DFT results

| Crystal | Symmetry | Case | Functional | Remark | Surface energy [J/m²] |
|---|---|---|---|---|---|
| Ag15Cd8ZnGe7BSe32 (10-1) surface | P1 | - | r²SCAN | - | 0.31 |
| Zr5AgIn2 (110) surface | I4/mcm | - | r²SCAN | - | 1.45 |
| RaTiO3 (210) surface | P4mm | - | r²SCAN+rVV10 | - | 0.94 |
| AgTe (11-22) surface | P-3m1 | - | r²SCAN+D4 | - | 0.00 |
| β-FeB | Pnma | (210) surface | r²SCAN | - | 2.16 |
| Mg3Ga4O9 (100) surface | C2/m | - | r²SCAN | - | 0.88 |
| PdPtBi2Sb2 (100) surface | P21 | - | r²SCAN | - | 0.54 |
| Ca2AlNbO6 (0001) surface | R3 | - | r²SCAN | - | 1.02 |
| ordered Zn2Ga0.5Al2.5S6 (10-1) surface | P1 | - | r²SCAN | - | 0.49 |
| Hf5Ru8In5 (100) surface | Cmmm | - | r²SCAN | - | 0.56 |
| La3CSb | P4/mbm | (102) surface | r²SCAN | perhaps lowered by a distortion | 0.72 |
| CuAl2PN4 (230) surface | Pmn21 | - | r²SCAN | - | 1.99 |
| Tl3PaF8 (100) surface | Pm-3m | - | r²SCAN | - | 0.20 |
| KThCuPo3 | Cmcm | (041) surface | r²SCAN+rVV10 | may be polar | 0.42 |
| Cu14Hg3Si7Se24 | P1 | (111) surface | r²SCAN | - | 0.25 |
| AlRuO3 (10-17) surface | R32 | - | r²SCAN | may be polar | 2.21 |